Computed values

Crystal & Symmetry & System & Method & Remark & Result \\
\hline
α-cristobalite-type SiO₂(101) with a surface fluorine concentration of 4.9 × 10¹⁸ atoms m⁻² & - & surface Si atom (bonded to 3 O and F, and to O of the adsorbate; 1.3 Å below the adsorbate-free surface's top heavy atom) beside intact adsorbed AlMe2(OiPr), θ = 0.61 nm⁻² & r2SCAN+rVV10 & - & shortest bond length Si-O 1.63 Å; longest bond length Si-O 1.89 Å; bond length Si-F 1.64 Å; bond length Si-O (to the adsorbate) 1.72 Å \\
amorphous In-Ga-Zn oxide (In:Ga:Zn = 2:1:3) & - & O atom (bonded to 2 Ga and 1 Zn; 2.98 Å from the defect) at interstitial H (charge +1; as a hydroxyl; nearest metals In at 2.7 Å, In at 2.8 Å, Zn at 2.8 Å, Zn at 2.8 Å and Ga at 3.1 Å) & r2SCAN meta-GGA & such values missed their lab check; a learned potential made the glass; includes a lasting rearrangement of the glass & quadrupole coupling C_Q of ¹⁷O 4.79 MHz; field-gradient asymmetry η 0.21 \\
amorphous In-Ga oxide (In:Ga = 2:1) & - & O atom (bonded to 2 In and 1 Ga; 3.14 Å from the defect) at an O vacancy (charge +2; the missing O was bonded to 3 In; nearest metals In at 2.2 Å, In at 2.3 Å, In at 2.5 Å, In at 3.4 Å and In at 3.4 Å) & r2SCAN meta-GGA & such values missed their lab check; a learned potential made the glass & quadrupole coupling C_Q of ¹⁷O 5.75 MHz; field-gradient asymmetry η 0.74 \\
alpha-Al₂O₃ & #167 & complex formed by an oxygen self-interstitial and an oxygen self-interstitial, charge +2, C1 symmetry, atom: the defect's O with the shorter distance to its nearest O, with 1 O and 1 Al as neighbours & r2SCAN meta-GGA & - & on-site force constant (stiffest axis, with all other atoms held) 41.3 eV/Å²; on-site force constant (middle axis, with all other atoms held) 17.0 eV/Å²; on-site force constant (softest axis, with all other atoms held) 9.28 eV/Å² \\
Zn-Zr co-doped h-BN-like GaN (8.33% Zn, 8.33% Zr of cation sites), constrained to be planar & - & Ga₄₀Zn₄Zr₄N₄₈ SQS supercell, one configuration, coherent with wurtzite (0001) at 0% biaxial strain & r2SCAN+rVV10 & not checked against measurements & lattice constant a 3.224 Å; lattice constant c 5.019 Å \\
amorphous Al₃O₃N network & - & one Kr atom, diffusion bottleneck in a single cell, its center 1.16 Å from the closest atom of the guest-free glass, closest contact d(Kr–Al) = 2.45 Å & transition-state theory on r2SCAN+rVV10 & not checked against measurements; a learned potential made the glass; bonds of the glass change; the gas only turns or shifts at the saddle; a lower path may be missing; uncertain by an order of magnitude or more; a real film may be far more permeable & log10 of the permeability in mol/(m s Pa) (that cell's, dilute gas, 25 °C) -124.7; log10 of the permeability in mol/(m s Pa) (that cell's, dilute gas, 200 °C) -83.9; log10 of the permeability in mol/(m s Pa) (that cell's, dilute gas, 400 °C) -63.3 \\
amorphous Ga-Zn-O with Ga:Zn = 5:1 & - & Ga atom (with a share of the trapped electrons; neighbours O at 1.84, 1.94 and 2.00 Å; nearest metal Ga at 2.46 Å; 1.52 Å from the defect) at an O vacancy (charge 0; the missing O was bonded to 3 Ga; nearest metals Ga at 1.5 Å, Ga at 1.6 Å, Ga at 2.1 Å, Ga at 3.6 Å and Ga at 3.7 Å) & HSE06 ΔSCF on r2SCAN geometries & not checked against measurements; a learned potential made the glass & core-level Ga 2p binding-energy shift (relative to its element's mean in the defect-free film) -0.17 eV \\
InP & #216 & Al_In at the In core of the 90° Shockley partial dislocation, Burgers vector 1/6⟨112⟩, line along ⟨110⟩, glide plane (111), core structure: glide set, with the double-period reconstruction, one defect per 16.7 Å of line & r2SCAN meta-GGA & this method missed its lab check in Si & binding energy to the dislocation (positive if they attract, Fermi level 0.54 eV above the valence band) 0.18 eV; binding energy to the dislocation (positive if they attract, Fermi level 1.03 eV above the valence band) 0.16 eV \\
monoclinic HfO₂ & #14 & interstitial tungsten, total spin moment of 1 μB in the +5 charge state and 0 μB in the +4 charge state & HISS & the spin is unsure; an unsure charge correction; such values missed their lab check & relaxation energy (charge +5, from the geometry of charge +4) 0.90 eV; Huang Rhys factor (charge +5, from the geometry of charge +4) 20; effective phonon energy (charge +5, along the +5/+4 configuration coordinate) 37 meV; relaxation energy (charge +4, from the geometry of charge +5) 0.91 eV; Huang Rhys factor (charge +4, from the geometry of charge +5) 20; effective phonon energy (charge +4, along the +5/+4 configuration coordinate) 38 meV \\
amorphous In-Zn-O with In:Zn = 5:1 & - & O atom (bonded to 3 In and 1 Zn at 2.02 to 2.19 Å), quenched sample no. 6, free of defects & LAK on r2SCAN geometries & such values missed their lab check; a learned potential made the glass & quadrupole coupling C_Q of ¹⁷O -1.45 MHz \\
O interstitial near the SiO₂/4H-SiC(11̄00) interface & - & 0.0 Å into the 4H-SiC from interface 2, bonded to 2 Si at charge +1, bonded to 2 Si at charge -2, Fermi level at the VBM of 4H-SiC, against O2 molecules & HISS & one site in one model; its rebonding leaves an atom further out short of a bond; its depth differs with its charge; not checked against measurements & formation energy (charge -1) 3.09 eV \\
surface step SiClN(C(CH₃)(NCH₃))(CH₃)* → SiN(C(CH₃)(NCH₃))(CH₃)* + Cl* on the Sc/Si-terminated ScSi(010) surface (axes c < a < b) & - & - & r2SCAN+rVV10//rev-vdW-DF2 & not checked against measurements & reaction energy (each species adsorbed separately) -1.26 eV \\
reaction Ti(CH3NCH2)(N(CH3)2)3* → Ti(N(CH3)2)3* + CH3NCH2* on Si/Ti-terminated Ti5Si3(0001) & - & - & rev-vdW-DF2 & this method missed its lab check; the program warned about an electronic state; no saddle, as the path falls straight to the products & energy of the proposed path's top above the adsorbed reactant 0.04 eV \\
amorphous oxide with a metal composition of In:Ga:Zn = 1:3:6 & - & O atom (bonded to 1 In and 2 Ga; 3.08 Å from the defect) at an O vacancy (charge +2; the missing O was bonded to 2 Ga and 1 Zn; nearest metals Ga at 1.8 Å, Zn at 1.9 Å, Ga at 2.7 Å, In at 3.1 Å and Zn at 3.1 Å) & LAK on r2SCAN geometries & such values missed their lab check; a learned potential made the glass & quadrupole coupling C_Q of ¹⁷O 3.18 MHz \\
a shorted capacitor of polar (Pca21) Hf0.5Zr0.5O2 (001) between Mo(110) electrodes & - & 8 cation planes thick, ordered alloy, bcc Mo strained to fit the film, single domain, polarization counted from cubic fluorite, with Sn in place of all the outermost cations at its top interface, polarized toward the top interface & RPBE on r2SCAN+rVV10 geometries & the same calculation in HSE06 missed its lab check; an interface reacted & electron barrier (interface that the polarization points away from) 1.43 eV; electron barrier (interface that the polarization points toward) 1.58 eV; hole barrier (interface that the polarization points away from) 2.74 eV; hole barrier (interface that the polarization points toward) 2.60 eV \\
aqueous-phase silicon–oxygen bond scission by H₂PO₄⁻ in silicon oxynitride modeled as the Si(NH₂)₂(OH)-OSiH₃ cluster & - & explicit solvation by 3 further H2O, 1 mol dm⁻³ etchant, by an associative mechanism & LC-ωPBE-D3(BJ)/SMD//B3LYP-D4 & this method missed its lab check; probably overstates the barrier, as another protonated group would leave first & Gibbs energy barrier at 25 °C (largest rise from the reactants or any minimum reached first, even off the path) 62.5 kJ/mol; log10 of the Eyring rate per bond in s⁻¹ (25 °C, 1 mol/L of etchant) 1.8 \\
amorphous oxide with a metal composition of In:Ga:Zn = 10:1:1 & - & In atom (neighbours O at 2.10, 2.17, 2.18, 2.20, 2.33 and 2.49 Å; nearest metal Zn at 3.01 Å; 2.93 Å from the defect) at interstitial H (charge +1; as a hydroxyl; nearest metals Zn at 2.5 Å, In at 2.8 Å, In at 2.9 Å, In at 3.0 Å and In at 3.0 Å) & r2SCAN meta-GGA & such values missed their lab check, which had only other elements; a learned potential made the glass; the structure isn't a minimum in HSE06; includes a lasting rearrangement of the glass & quadrupole coupling C_Q of ¹¹⁵In 131 MHz; field-gradient asymmetry η 0.66 \\
baddeleyite (ZrO₂) & - & complex formed by an oxygen monovacancy and zirconium-site gallium, charge 0, spin 1/2, on the O site with 3 Zr at a mean 2.09 Å, about C1 symmetry, nucleus: Zr with 6 O at 2.04 to 2.28 Å, 3.48 Å from the atom with the most spin & DD-PBE0 on HSE06 geometries & hardly checked against measurements for such a metal; this charge is never the stable one; the orbital term is left out, and may be large; the isotropic part lacks core polarization & axial ⁹¹Zr hyperfine coupling b (A∥ = a + 2b) -9.89 MHz \\
Ru & P63/mmc & W-O pair (W on Ru's site and interstitial O), 96-site supercell, 1.92 Å apart, sharing no host neighbours, O beside 3 Ru & RPBE on rescaled r2SCAN geometries & not checked against measurements; the interaction reaches far, so further shells and periodic images may matter & binding energy (positive if they attract) 0.357 eV \\
TiSi₂ & #63 & germanium diffusion by exchange with a vacancy, Si-site substitution plus Si vacancy, a < c < b cell convention & optB86b-vdW on r2SCAN geometries & the same calculation in r2SCAN missed its lab check & activation energy of diffusion at a fixed vacancy concentration 0.64 eV \\
amorphous Ga-Zn oxide (Ga:Zn = 1:5) & - & Zn atom (bonded to 5 O; to 4 O without the defect; 2.65 Å from the defect) at interstitial H (charge -1; as a hydroxyl; nearest metals Ga at 2.3 Å, Zn at 2.6 Å, Zn at 2.7 Å, Ga at 2.7 Å and Ga at 3.4 Å) & r2SCAN meta-GGA & not checked against measurements; a learned potential made the glass; metals trap two of the electrons, and in HSE06 such forms are almost never as stable as charge +1; without the cell's charged background, about 0.2 eV higher per unit of positive charge; with the core hole its sign may differ & initial-state Zn 1s binding-energy shift (relative to its element's mean in the defect-free film) -0.30 eV; initial-state Zn 1s binding-energy shift (relative to the same atom without the defect) -0.13 eV \\
(110) ZnF₂ surface & - & reaction Zn* + THF(g) → Zn(THF)* at a top Zn atom (originally bonded to 5 F), A = 1.65 nm² per surface cell & rev-vdW-DF2//r2SCAN+rVV10 & not checked against measurements & reaction energy of the ligand's uptake -1.29 eV \\
amorphous oxide with a metal composition of In:Ga:Zn = 1:3:2 & - & In atom (neighbours O at 2.03, 2.07, 2.19, 2.22 and 2.27 Å; nearest metal Ga at 3.05 Å; 2.29 Å from the defect) at an O vacancy (charge +2; the missing O was bonded to 2 In, 1 Ga and 1 Zn; nearest metals Zn at 2.2 Å, In at 2.3 Å, In at 2.3 Å, Ga at 2.9 Å and Ga at 3.2 Å) & r2SCAN ΔSCF & not checked against measurements; a learned potential made the glass; without the cell's charged background, about 0.2 eV higher per unit of positive charge & core-level In 3d binding-energy shift (relative to its element's mean in the defect-free film) 0.35 eV \\
Mn substituting for Si at the Σ5 (210)[001] symmetric tilt grain boundary in fluorite NiSi2 & - & one solute atom per 1.30 nm² & DFT (PBEsol) & not checked against measurements & segregation energy from a substitutional site in bulk NiSi2 (negative if bound) (most stable site) -0.03 eV \\
BN & #216 & B PKA, primary knock-on atom with 4 bonds to N, given 27.1 eV of kinetic energy roughly 3° from [110], 38° from head-on with a bonded neighbor, aimed 0.1 Å wide of the B atom 2.5 Å ahead, one 184-atom simulation at 0 K & HSE06 on r2SCAN geometries & not checked against measurements & potential energy over the perfect crystal's (at the trajectory's highest frame) 22.63 eV \\
2H-AlN & - & complex formed by aluminum-site zinc and aluminum-site calcium, charge 0, spin 1, about C1 symmetry, nucleus: Ca with 5 N at 2.17 to 2.82 Å, part of the defect, 2.23 Å from the atom with the most spin & PBEsol on HSE06 geometries & the isotropic part lacks core polarization & isotropic ⁴³Ca hyperfine coupling a 3.57 MHz; axial ⁴³Ca hyperfine coupling b (A∥ = a + 2b) -3.40 MHz \\
A-La₂O₃ & - & complex formed by oxygen-site nitrogen and lanthanum-site hafnium, charge 0, O site (CN = 4), C3v & PBEsol at r2SCAN's lattice & - & bond length N-Hf (at the defect) 1.959 Å \\
2H-MoS₂ (P63/mmc) substitutionally doped with rhenium to 5.8×10²⁰ cm⁻³ (3.12% of the molybdenum sites) & - & layered bulk, periodic dopants (q = 0), undoped r2SCAN+rVV10 cell, w/o SOC & LAK on r2SCAN+rVV10 geometries & the same calculation in HSE06 missed its lab check; the mass is rough, as the band is strongly mixed; the sampled k-points may miss some valleys & optical effective mass of the electrons 0.759 m_e; unscreened plasma energy 1.02 eV \\
MoP & #187 & interstitial nitrogen, preferred site, N with 1 P and 3 Mo as neighbors, host P displaced from regular lattice positions, NH₃ as N source and H₂ as by-product & PBEsol on rescaled r2SCAN geometries & not checked against measurements & solution energy (without zero-point energy) 3.73 eV; solution energy (with zero-point energy from r2SCAN) 3.35 eV \\
a free-standing (001) film of 6 cation layers cut from antipolar orthorhombic (Pbca) Hf0.5Zr0.5O2 & - & indexed on a 10.0 × 5.2 × 5.1 Å cell, Hf and Zr in alternate planes, bare & one-shot HSE06 on r2SCAN+rVV10 orbitals and geometries & not checked against measurements; it may have no barrier to the lower form; only metastable & surface energy (mean of both faces) 1.7 J/m2; energy relative to the bulk monoclinic (P21/c) phase 532.1 meV per cation \\
ZB GaAs & - & complex formed by an arsenic monovacancy and a gallium antisite on the arsenic site, net spin moment: 0 μB for charge +1, 1 μB for charge 0, metastable defect configuration for charge 0 & r2SCAN meta-GGA & - & mass-weighted displacement ΔQ between the charge states (+1/0) 6.51 amu^½ Å; largest displacement of an atom between the charge states (+1/0) 0.52 Å \\
amorphous In-Ga oxide (In:Ga = 1:1) & - & In atom (with a share of the trapped electrons; neighbours O at 2.07, 2.09, 2.18 and 2.40 Å; nearest metal In at 2.66 Å; 2.68 Å from the defect) at interstitial H (charge -1; as a hydroxyl; nearest metals Ga at 2.3 Å, Ga at 2.6 Å, In at 2.6 Å, Ga at 2.6 Å and In at 2.7 Å) & HSE06 ΔSCF on r2SCAN geometries & not checked against measurements; a learned potential made the glass; metals trap two of the electrons, and in HSE06 such forms are almost never as stable as charge +1; includes a lasting rearrangement of the glass; without the cell's charged background, about 0.2 eV higher per unit of positive charge & core-level In 3d binding-energy shift (relative to its element's mean in the defect-free film) -0.48 eV \\